Simulation summary

harmonic transition-state theory on RPBE//rev-vdW-DF2 gives the fragmentation of adsorbed CHCC into CH and C2 adspecies on Si-terminated NiSi2(111) (remark: the surface itself rearranges; a much lower path may exist) a base-10 logarithm of the forward reaction rate constant in s⁻¹ at 200 °C of -8.3, a base-10 logarithm of the forward reaction rate constant in s⁻¹ at 300 °C of -4.6, a base-10 logarithm of the forward reaction rate constant in s⁻¹ at 400 °C of -2.0 and a log10 of the reverse rate coefficient in s⁻¹ per surface site at 300 °C, for unit coverages of the reacting species of 4.1.